Calculations on rock-salt ScN(0 0 1) (15.7 Å thick film) with PBEsol yield an average nearest-neighbor distance ⟨d_NN⟩ of 2.198 angstrom, a distance between the top and bottom atomic planes of the slab of 13.30 angstrom and a closest atom–atom distance of 2.162 angstrom. Calculations on rhombohedral SnMgSTe(11-20) (space group R3m, rhombohedral) (18.3 Å thick film) with HSE06@PBE yield a CBM depth below vacuum of 3.4 eV. Calculations on a two-dimensional structure of CrOBr with PBE yield a CBM depth below vacuum of 4.8 eV. With PBEsol+U, we obtain for NiFeSb (space group R3m) a theoretical E_LUMO − E_HOMO of 0.000 eV. Calculations on HfMoN2 (space group P-6m2) with PBEsol yield a near-Fermi-level density of states (DOS, window half-width ≈ 0.4 eV) of 0.543 states/eV per atom. Calculations on a P_S center in 1T-HfS2 (space group P-3m1, trigonal) (1 out of 18) with rev-vdW-DF2 yield a ΔE_sub of 2.7 eV. With r2SCAN, we obtain for a neutral V_Zr center (site 1 of 2) in monoclinic ordered Hf0.2Zr0.8N (space group C2/m, monoclinic) (30-atom host supercell) a near-Fermi-level density of states (DOS, window half-width ≈ 0.4 eV) of 0.245 states/eV per atom. Calculations on monoclinic ordered In0.5Ga0.5Se (space group Cm, monoclinic) with PBE+D3(BJ) yield an orientationally averaged effective hole mass (harmonic average) of 0.154 m0. Calculations on a two-dimensional structure of 1T-TiSe2 (number of layers: 4) with LDA yield a cleaving energy of 0.3 J/m^2. With PBE, we obtain for orthorhombic NbTa2Ge6(0 0 1) (space group C222, orthorhombic) (13.6 Å thick film) a specific surface energy of 1.7 J/m^2. Calculations on hexagonal CoAl(11-20) (space group P-6m2, hexagonal) (6.8 Å thick film) with PBEsol yield a specific surface energy of 2.3 J/m^2. With HSE06@PBE, we obtain for a two-dimensional structure of trigonal PbBrI (space group P3m1, trigonal) (number of layers: 2) (remark: doubtful) a CBM depth below vacuum of 4.1 eV.